Simulation summary

crystal	system	method	remark	¹⁷O Fermi contact term [MHz]	¹⁷O hyperfine principal value (smallest in magnitude) [MHz]	intermediate-magnitude ¹⁷O A-tensor principal component [MHz]	largest-magnitude principal value of the ¹⁷O hyperfine tensor [MHz]
amorphous In-Ga-Zn-O (In:Ga:Zn = 5:1:6)	O atom (neighbours Zn at 1.95 Å (which has 4 O), Zn at 1.95 Å (4 O), Zn at 2.02 Å (4 O), In at 2.26 Å (6 O); 2.46 Å from the defect) at an O vacancy holding two H (charge +1; as two H on metals; the missing O was bonded to 2 In and 1 Ga; nearest metals Ga at 1.7 Å, In at 2.1 Å, Zn at 3.1 Å, In at 3.3 Å and Zn at 3.3 Å)	DFT (r2SCAN)	a learned potential made the glass; the structure isn't a minimum in HSE06; this form is never the stable one in HSE06	-44.2	-25.3	-25.6	-81.7
amorphous In-Zn-O with In:Zn = 1:5	O atom (neighbours In at 2.12 Å (which has 4 O), In at 2.13 Å (6 O), In at 2.15 Å (5 O); 2.91 Å from the defect) at an O vacancy (charge +1; the missing O was bonded to 1 In and 3 Zn; nearest metals Zn at 2.0 Å, In at 2.0 Å, Zn at 2.3 Å, Zn at 2.4 Å and Zn at 3.6 Å)	HSE06 on r2SCAN geometries	not checked against measurements; a learned potential made the glass; this form is never the stable one in HSE06	-42.8	-28.8	-29.3	-70.2
amorphous InGaZnO4	O atom (neighbours Zn at 1.94 Å (which has 3 O), Zn at 1.98 Å (4 O), Zn at 2.01 Å (3 O), Zn at 2.04 Å (5 O); 2.34 Å from the defect) at an O vacancy (charge +1; the missing O was bonded to 1 In, 1 Ga and 2 Zn; nearest metals Zn at 1.6 Å, Ga at 1.9 Å, Zn at 2.3 Å, In at 3.0 Å and Ga at 3.2 Å)	HSE06 on r2SCAN geometries	not checked against measurements; a learned potential made the glass; the structure isn't a minimum in HSE06; this form is never the stable one in HSE06	-72.0	-63.1	-63.7	-89.3
amorphous In-Ga-Zn-O (In:Ga:Zn = 5:1:3)	O atom (neighbours Ga at 1.79 Å (which has 3 O), Zn at 2.01 Å (4 O), In at 2.16 Å (6 O); 3.21 Å from the defect) at an O vacancy (charge +1; the missing O was bonded to 2 In, 1 Ga and 1 Zn; nearest metals Ga at 2.1 Å, In at 2.2 Å, In at 2.5 Å, Zn at 2.5 Å and In at 3.5 Å)	LAK on r2SCAN geometries	not checked against measurements; a learned potential made the glass; the structure isn't a minimum in HSE06; it may ionize in a larger cell; this form is never the stable one in HSE06	-31.0	-23.3	-23.6	-46.2
amorphous In-Zn-O with In:Zn = 1:1	O atom (neighbours Zn at 1.97 Å (which has 3 O), Zn at 1.99 Å (4 O), Zn at 2.00 Å (4 O), In at 2.34 Å (5 O); 2.97 Å from the defect) at an O vacancy (charge +1; the missing O was bonded to 1 In and 2 Zn; nearest metals Zn at 1.7 Å, Zn at 1.9 Å, In at 2.1 Å, Zn at 3.4 Å and Zn at 3.5 Å)	DFT (r2SCAN)	not checked against measurements; a learned potential made the glass; this form is never the stable one in HSE06	-14.1	-5.8	-5.9	-30.7
amorphous In-Ga-Zn-O (In:Ga:Zn = 1:1:2)	O atom (neighbours Ga at 1.94 Å (which has 4 O), Zn at 1.94 Å (4 O), Zn at 2.03 Å (4 O); 2.32 Å from the defect) at interstitial H (charge 0; as H on metal; nearest metals Zn at 1.8 Å, Zn at 1.8 Å, Ga at 2.5 Å, Zn at 2.9 Å and Zn at 3.0 Å)	DFT (r2SCAN)	a learned potential made the glass; the structure isn't a minimum in HSE06; this form is never the stable one in HSE06	-33.9	-8.0	-8.3	-85.3
amorphous In-Ga-Zn-O (In:Ga:Zn = 1:2:1)	O atom (neighbours Ga at 1.87 Å (which has 4 O), Ga at 1.91 Å (5 O), Ga at 1.92 Å (5 O); 2.34 Å from the defect) at interstitial H (charge 0; as H on metal; nearest metals Zn at 1.7 Å, Zn at 2.6 Å, Ga at 2.9 Å, Ga at 3.2 Å and Zn at 3.3 Å)	LAK on r2SCAN geometries	a learned potential made the glass; the structure isn't a minimum in HSE06; this form is never the stable one in HSE06	-30.9	-21.6	-21.7	-49.5
amorphous In-Zn-O with In:Zn = 1:3	O atom (neighbours Zn at 1.95 Å (which has 4 O), Zn at 1.97 Å (4 O), Zn at 1.98 Å (4 O), Zn at 2.00 Å (5 O); 2.35 Å from the defect) at interstitial H (charge 0; as H on metal; nearest metals Zn at 1.7 Å, Zn at 1.8 Å, Zn at 2.8 Å, Zn at 2.9 Å and In at 2.9 Å)	DFT (r2SCAN)	a learned potential made the glass; the structure isn't a minimum in HSE06; this form is never the stable one in HSE06	-36.8	-10.0	-10.0	-90.3
amorphous In-Ga-Zn-O (In:Ga:Zn = 4:2:3)	O atom (neighbours Zn at 1.91 Å (which has 4 O), Zn at 1.92 Å (4 O), Zn at 2.01 Å (4 O), Zn at 2.02 Å (5 O); 2.46 Å from the defect) at interstitial H (charge 0; as H on metal; nearest metals Zn at 1.8 Å, In at 2.0 Å, Zn at 3.1 Å, In at 3.1 Å and Zn at 3.1 Å)	LAK on r2SCAN geometries	a learned potential made the glass; the structure isn't a minimum in HSE06; this form is never the stable one in HSE06	-26.8	-12.1	-12.5	-55.9
amorphous Ga-Zn-O with Ga:Zn = 1:1	O atom (neighbours Ga at 1.81 Å (which has 4 O), Zn at 1.99 Å (4 O), Zn at 2.01 Å (3 O); 2.86 Å from the defect) at an O vacancy holding one H (charge 0; as H on metal; the missing O was bonded to 1 Ga and 3 Zn; nearest metals Ga at 1.9 Å, Zn at 2.4 Å, Zn at 2.6 Å, Ga at 2.8 Å and Zn at 2.9 Å)	HSE06 on r2SCAN geometries	not checked against measurements; a learned potential made the glass; this form is never the stable one in HSE06	-42.9	-30.2	-30.4	-68.2
amorphous In-Ga-Zn-O (In:Ga:Zn = 3:1:2)	O atom (neighbours Ga at 1.80 Å (which has 4 O), Zn at 1.89 Å (3 O), Zn at 2.05 Å (4 O); 2.66 Å from the defect) at an O vacancy holding two H (charge +1; as two H on metals; the missing O was bonded to 2 In, 1 Ga and 1 Zn; nearest metals In at 2.1 Å, In at 2.1 Å, Ga at 2.3 Å, Zn at 2.8 Å and Ga at 3.3 Å)	DFT (r2SCAN)	a learned potential made the glass; this form is never the stable one in HSE06	-19.4	-1.6	-1.7	-54.9
amorphous In-Ga oxide (In:Ga = 1:2)	O atom (neighbours Ga at 1.86 Å (which has 5 O), Ga at 1.89 Å (3 O), Ga at 1.99 Å (5 O); 3.02 Å from the defect) at an O vacancy (charge +1; the missing O was bonded to 3 Ga; nearest metals Ga at 1.9 Å, Ga at 2.0 Å, Ga at 2.5 Å, In at 3.2 Å and Ga at 3.3 Å)	DFT (r2SCAN)	not checked against measurements; a learned potential made the glass; it may ionize in a larger cell; this form is never the stable one in HSE06	-64.6	-53.9	-54.3	-85.5
amorphous In-Ga-Zn oxide (In:Ga:Zn = 10:1:1)	O atom (neighbours In at 2.05 Å (which has 3 O), In at 2.08 Å (6 O), In at 2.15 Å (5 O); 4.97 Å from the defect) at an O vacancy holding one H (charge 0; as H on metal; the missing O was bonded to 3 In; nearest metals In at 2.1 Å, In at 2.1 Å, In at 3.1 Å, In at 3.7 Å and Ga at 3.7 Å)	HSE06 on r2SCAN geometries	not checked against measurements; a learned potential made the glass; it may ionize in a larger cell; this form is never the stable one in HSE06	-70.4	-62.4	-62.9	-86.0
amorphous Ga-Zn-O with Ga:Zn = 2:1	O atom (neighbours Ga at 1.83 Å (which has 5 O), Ga at 1.83 Å (3 O), Zn at 1.97 Å (3 O); 2.46 Å from the defect) at an O vacancy holding two H (charge +1; as two H on metals; the missing O was bonded to 2 Ga and 1 Zn; nearest metals Zn at 1.8 Å, Ga at 1.9 Å, Ga at 2.2 Å, Ga at 3.0 Å and Ga at 3.3 Å)	HSE06 on r2SCAN geometries	a learned potential made the glass; the structure isn't a minimum in HSE06; this form is never the stable one in HSE06	-28.8	-19.7	-20.2	-46.4
amorphous In-Ga-O with In:Ga = 1:5	O atom (neighbours Ga at 1.84 Å (which has 3 O), Ga at 1.89 Å (4 O), Ga at 1.99 Å (5 O); 2.83 Å from the defect) at an O vacancy (charge +1; the missing O was bonded to 3 Ga; nearest metals Ga at 1.8 Å, Ga at 1.8 Å, Ga at 2.0 Å, Ga at 3.3 Å and Ga at 3.5 Å)	HSE06 on r2SCAN geometries	not checked against measurements; a learned potential made the glass; this form is never the stable one in HSE06	-55.7	-45.4	-46.6	-75.2
amorphous In-Ga-Zn oxide (In:Ga:Zn = 2:3:1)	O atom (neighbours Ga at 1.86 Å (which has 4 O), Ga at 1.88 Å (3 O), In at 2.27 Å (6 O); 3.26 Å from the defect) at an O vacancy (charge +1; the missing O was bonded to 2 Ga and 1 Zn; nearest metals Ga at 1.8 Å, Zn at 2.1 Å, Ga at 2.2 Å, Zn at 2.8 Å and Ga at 3.2 Å)	DFT (r2SCAN)	not checked against measurements; a learned potential made the glass; it may ionize in a larger cell; this form is never the stable one in HSE06	-65.3	-55.8	-56.0	-84.0